Computed values

formula & space group & method & E$_{f}$ [eV atom⁻¹] \\
\hline
Yb$_{2}$O$_{2}$(SO$_{4}$) & C2/c & r²SCAN & -2.7 \\